Calculated properties

* YMo4N5 (space group P4/mmm), uniaxial [001] strain of +1.5%: DFT (PBEsol) mean lateral strain ε_lat -0.570 %
* breithauptite (NiSb) (space group P63/mmc), +1% uniaxial strain along [0001]: DFT (r2SCAN) mean lateral strain ε_lat -0.257 %
* ZrTiO4 (space group I-4m2), +3% uniaxial strain along [001]: DFT (PBE) mean lateral strain ε_lat -0.961 %
* ordered W0.875Mo0.125 (space group P-4m2), uniaxial [001] strain of +0.8%: DFT (PBE) mean lateral strain ε_lat -0.157 %
* IrCu7 (space group P4/mmm), uniaxial [110] strain of -1.5%: DFT (PBEsol) mean lateral strain ε_lat 0.520 %
* GaAl2Sb3 (space group P3m1), -2.4% uniaxial strain along [0001]: DFT (PBE) mean lateral strain ε_lat 0.492 %
* Ta2WMoSe8 (space group P3m1), uniaxial [11-20] strain of -0.75%: PBE+D3(BJ) mean lateral strain ε_lat 0.136 %
* tetragonal lead titanium oxide (space group P4mm), uniaxial [110] strain of -0.8%: DFT (PBEsol) mean lateral strain ε_lat 0.724 %
* CoPd (space group P3m1), uniaxial [0001] strain of +2.4%: DFT (PBE) mean lateral strain ε_lat -0.609 %
* RbMoRuAs2 (space group I-4m2), uniaxial [110] strain of +1.6%: DFT (PBE) mean lateral strain ε_lat -0.581 %
* ordered Sn0.0625Ge0.5625Si0.375 (space group P3m1), uniaxial [0001] strain of +0.5%: DFT (PBE) mean lateral strain ε_lat -0.098 %
* bismuth oxyselenide (Bi2O2Se) (space group I4/mmm), uniaxial [001] strain of +3%: DFT (PBEsol) mean lateral strain ε_lat -0.548 %
* ordered Ga0.2Al0.8As (space group R3m), uniaxial [0001] strain of +2.4%: DFT (PBEsol) mean lateral strain ε_lat -0.470 %
* Ga4TeSe3 (space group P3m1), -1.5% uniaxial strain along [1-100]: PBE+D3(BJ) mean lateral strain ε_lat 0.373 %
* WC-type tungsten mononitride, uniaxial [11-20] strain of -0.75%: DFT (PBE) mean lateral strain ε_lat 0.190 %
* rhombohedral antimony, uniaxial [11-20] strain of +1%: DFT (PBEsol) mean lateral strain ε_lat -0.358 %
* corundum-type vanadium trioxide, uniaxial [0001] strain of +1.5%: DFT (PBE) mean lateral strain ε_lat 1.617 %
* hexagonal indium zinc sulfide (space group P63mc), uniaxial [1-100] strain of -2%: PBE+D3(BJ) mean lateral strain ε_lat 0.628 %
* Ba2ZrNbO6 (space group P4/mmm), uniaxial [001] strain of -3%: DFT (PBE) mean lateral strain ε_lat 0.749 %
* LuZn3PAs2 (space group P-6m2), uniaxial [0001] strain of +1%: DFT (LDA) mean lateral strain ε_lat -0.100 %
* Ba2HfTiSe6 (space group P-3m1), uniaxial [0001] strain of +2%: DFT (PBEsol) mean lateral strain ε_lat -0.275 %
* Cu2GaAlO4 (space group P-3m1), uniaxial [11-20] strain of +1%: DFT (PBEsol) mean lateral strain ε_lat -0.197 %
* Sc2GaAlS6 (space group R3), uniaxial [0001] strain of +2%: DFT (PBEsol) mean lateral strain ε_lat -0.547 %
* copper iron tin sulfide (Cu2FeSnS4) (space group I-42m), uniaxial [110] strain of +1.5%: DFT (PBE) mean lateral strain ε_lat -0.482 %